DFT (r2SCAN) run on orthorhombic KMoO2(AsO4) (space group Pnma), at 300 K finished: median speed (heat carriers along the best direction) = 1.7 km/s, median lifetime (heat carriers along the best direction) = 1.4 ps
DFT (r2SCAN) run on L10 TiGa (space group P4/mmm) finished: phonon energy below which half of the resistivity at 77 K lies = 16 meV
r²SCAN + SOC run on SmVO4 (space group I41/amd), electrons finished: highest power factor over relaxation time (300 K) = 4.4 ×10¹⁰ W/(m K² s), highest power factor over relaxation time (600 K) = 12 ×10¹⁰ W/(m K² s), highest power factor over relaxation time (900 K) = 19 ×10¹⁰ W/(m K² s)
DFT (r2SCAN) run on NASICON-type MgTi4(PO4)6 finished: highest polar longitudinal frequency = 1289 cm-1